Calculated properties

compound & system & theory & remark & result \\
\hline
amorphous InGaZnO4 of low density (5.24 g/cm³) & In atom (neighbours O at 2.05, 2.10, 2.14, 2.16 and 2.58 Å; nearest metal Zn at 3.07 Å; 2.85 Å from the defect) at an O vacancy holding two H (charge +1; as one H on metal and a hydroxyl; the missing O was bonded to 1 In, 1 Ga and 1 Zn; nearest metals Ga at 1.7 Å, Zn at 2.0 Å, Zn at 2.9 Å, In at 3.0 Å and In at 3.6 Å) & HSE06 on r²SCAN geometries & a learned potential made the glass & integrated s spin density within the atom's PAW sphere 0.011 electrons; l = 1 projected spin population in the atom's PAW augmentation sphere 0.002 electrons; nd↑ − nd↓ in the atom's PAW sphere 0.000 electrons \\
phenol adsorbed on α-cristobalite SiO2(101) with 2.4 OSiMe3 and 2.4 OH per nm² & intact molecule, surface coverage 0.61 nm^-2 & r²SCAN+rVV10 & not checked against measurements; distant slab atoms move, so it may depend on the cell's size; one of several forms of this termination & E_ads (negative for stable adsorption) -0.92 eV \\